Calculated properties

orthorhombic KCuThS3 (space group Cmcm, orthorhombic) by DFT-r2SCAN => average longitudinal optical (LO) phonon energy 31 meV
MnSnO4 (space group Cmmm), at 600 K by r2SCAN+U => frequency below which phonons contribute 50% of κ_L 117 cm⁻¹, frequency below which phonons contribute 90% of κ_L 298 cm⁻¹
tetragonal KInTe2 (space group I4/mcm, tetragonal) by r2SCAN+SOC (remark: The undoped crystal's own electrons and holes change the coefficient by 10 μV/K or more up to 10¹⁸ per cm³ at 900 K, and the second set's often at heavier doping and lower temperature too. Those values hang on the gap, and on giving electrons and holes the same relaxation time. r2SCAN usually makes a gap too narrow. HSE06 gives these bands a gap of 1.58 eV) => intrinsic S_aa(900 K) -322 uV/K, S_c (undoped, 900 K) -487 uV/K
monoclinic SrSnV2O8 (space group C2/c, monoclinic), electrons in the conduction band by HSE06+SOC => maximum power factor per unit relaxation time (PF/τ) at room temperature 15 ×10¹⁰ W/(m K² s), maximum power factor per unit relaxation time (PF/τ) at 600 K 25 ×10¹⁰ W/(m K² s), maximum power factor per unit relaxation time (PF/τ) at 900 K 27 ×10¹⁰ W/(m K² s)